With RPBE ΔSCF on r2SCAN+rVV10 geometries, we obtain for a surface Mo atom (bonded to H and 10 Mo; level with the adsorbate-free surface's top heavy atom; one of 2 alike) beside the adsorbed product of the step NMe2* → MeN=CH2* + H* (earlier: NMe2 is adsorbed alone) on bare Mo(110) surface (coverage = 0.89/nm2) (remark: its lab check passed, but had no case like this; the product may have lower forms) a Mo 3d5/2 binding energy (referenced to the Fermi level, calibrated to one measured line) of 227.73 eV and a binding energy offset of the molybdenum 3d5/2 photoemission peak from the substrate's own peak of -0.17 eV.